r²SCAN molecular dynamics gives the recoil ejection of Br from the surface of Br/Ru(0001) at a coverage of 1.3 atoms/nm² (0.76 nm² slab at 0 K, outermost Br with 3 bonds to substrate Ru, launched at 3.94 eV along the outward normal, single run) a maximum attractive force on the departing Br atom of 1.95 eV/Å, a bromine height increase Δh at peak force of 0.69 Å, a polar ejection angle θ as the Br clears the surface of 0 deg, a tangential kinetic energy of the bromine atom as it breaks free of the surface of 0.00 eV, a slab KE as Br clears the surface of 0.07 eV and a Δr_max of the slab atoms as the ejected Br comes clear of 0.07 Å.

r²SCAN molecular dynamics predicts that the recoil ejection of Br from the surface of β-Si3N4(0001) with 6.0 NH2 and 6.0 NH per nm², then modified (NH2 replaced by Br: 0.7 per nm²) (kick along the outward normal to the Br atom, which has 1 Br-Si bond to the surface and lies 0.28 Å below the highest atom, 1.50 nm² cell at 0 K, one trajectory after a recoil of 6.064 eV) has a maximum attractive force on the departing Br atom of 1.81 eV/Å, a bromine height increase Δh at peak force of 0.71 Å, a polar ejection angle θ as the Br clears the surface of 6 deg, a tangential kinetic energy of the bromine atom as it breaks free of the surface of 0.03 eV, a slab KE as Br clears the surface of 0.24 eV and a Δr_max of the slab atoms as the ejected Br comes clear of 0.30 Å.